TaMo7 (space group Immm, orthorhombic), (103) surface plane | DFT (r2SCAN) | surface energy: 3.32 J/m2
Ba3Ge2Sb4 (space group P21/c) | r²SCAN+rVV10 | bulk modulus: 35 GPa
Ba2ScIrO6 (space group Fm-3m, cubic) | DFT (r2SCAN) | bulk modulus: 164 GPa
rock-salt MgS (space group Fm-3m) | hybrid DFT (HSE06) | magnetic moment: 0.00 μB/atom